Calculated properties

## Ge2BiSbTe5 (space group Cm)
DFT (PBEsol) results
mean separation ⟨d⟩ between antimony and its 6 closest neighbors: 3.051 Å
mean separation ⟨d⟩ between bismuth and its 6 closest neighbors: 3.095 Å

## Cs2NbSbW2O12 (space group C2/m, No. 12)
DFT (PBEsol) results
mean separation ⟨d⟩ between antimony and its 6 closest neighbors: 1.981 Å
mean separation ⟨d⟩ between niobium and its 6 closest neighbors: 1.971 Å

## Ge2ScSb3Se4Te4 (space group C222, No. 21)
DFT (PBE) results
mean separation ⟨d⟩ between antimony and its 6 closest neighbors: 2.965 Å

## monoclinic bismuth antimonate
DFT (PBE) results
mean separation ⟨d⟩ between antimony and its 6 closest neighbors: 2.013 Å

## ordered BiSbSe1.5Te1.5 (space group Pm, No. 6)
PBE+D3(BJ) results
mean separation ⟨d⟩ between antimony and its 6 closest neighbors: 2.987 Å

## Ge2Sb2S5 (space group Cm)
DFT (r2SCAN) results
mean separation ⟨d⟩ between antimony and its 6 closest neighbors: 2.770 Å

## Bi2SbAsSeTe5 (space group Pm, No. 6)
PBE+D3(BJ) results
mean separation ⟨d⟩ between antimony and its 6 closest neighbors: 3.034 Å
mean separation ⟨d⟩ between arsenic and its 6 closest neighbors: 2.911 Å